First-principles data

## O-covered Ir(111) (0.25 ML, fcc sites, 2×2), surface O atom (bonded to Ir, and to Si of the adsorbate; 0.8 Å above the adsorbate-free surface's top heavy atom) beside intact adsorbed SiCl2, 0.98 nm⁻² coverage
r2SCAN+rVV10 results
remark: a bond of the surface opens
bond length O-Ir: 2.05 Å
bond length O-Si (to the adsorbate): 1.62 Å